{"formula": "ordered InGa0.5Al0.5S3", "sg": "P-6m2, no. 187", "xc": "DFT (PBEsol)", "ρ [g/cm3]": 4.171, "nearest-neighbor distance averaged over all atoms [Å]": 2.429, "unit-cell edge length a [Å]": 3.948, "c lattice constant [Å]": 15.30, "S-site bond distance averaged over the first neighbor shell [Å]": 2.466}